First-principles data

At the DFT-r2SCAN level, SnGeBi₂Sb₂Se₈ [#3] (remark: doubtful: it includes the strain energy of another functional's geometry) shows a ΔH_f of -0.2 eV/atom.

At the DFT-r2SCAN level, ZrTaC2 [P3m1] shows a DOS within ~0.4 eV of E_F of 0.251 states/eV per atom.